Calculated properties

r2SCAN predicts that the (112) surface of Zn4(O2)(SeO4)3 in I-4 (remark: may be polar) has a surface formation energy of 0.42 J/m2.
r2SCAN predicts that a cubic Cu12Si(100) slab in Im-3, cubic has a surface formation energy of 1.62 J/m2.
r2SCAN gives an orthorhombic Ti2NbAl3(131) slab in Cmmm, orthorhombic a surface formation energy of 1.91 J/m2.
r2SCAN+rVV10 predicts that a tetragonal Cu2BeSiTe4(100) slab in I-4, tetragonal has a surface formation energy of 0.79 J/m2.
r2SCAN+rVV10 predicts that a monoclinic CsGaTe2(110) slab in C2/c, monoclinic has a surface formation energy of 0.18 J/m2.
r2SCAN predicts that the (101) surface of Ni5AlP in P4/mmm (no spin) has a surface formation energy of 2.27 J/m2.
r2SCAN gives the (211) surface of CaMn7O12 in Im-3 a surface formation energy of 1.33 J/m2.
r2SCAN predicts that an orthorhombic PdTeO4(111) slab in Cmmm, orthorhombic has a surface formation energy of 0.57 J/m2.